Within PBE, GaAlSb2 (space group Cm) is found to have a volume per atom of 30.0 Å3/atom.
Within PBEsol, Ti$_{2}$NbTaSi$_{4}$ (space group Pmmm, no. 47) (at a pressure of 2.5 GPa) is found to have a calculated bandgap of 0.00 eV.